bixbyite In₂O₃ (Ia3̄), (Ga_In–Fᵢ) defect complex, in its lowest form at each charge
functional: HSE
remark: not checked against measurements
lowest diagonal component of the elastic dipole tensor in its principal axes, for charge state -1 and a Fermi level at the valence band edge (positive if it swells the crystal): -5.2 eV
middle eigenvalue of the elastic dipole tensor, charge state -1, E_F at the valence band maximum (positive for lattice expansion): -0.8 eV
maximum principal elastic dipole, charge -1, E_F − E_VBM = 0 (positive for expansion): 1.4 eV